When monoclinic CdHgSTe [#8] (+1.2% shear strain between [010] and [001]) is calculated with r2SCAN, the mean distance to the nearest neighbour is 2.620 Å, the shortest distance from S to its first shell of neighbours is 2.530 Å and the longest distance from S to its first shell of neighbours is 2.640 Å.